Calculations on Cl incorporated on the O sublattice in tetragonal scheelite BiVO4 (I41/a, No. 88) (x_Cl = 3.12%) with r2SCAN meta-GGA yield a net μ_spin per cell of 1 μ_B.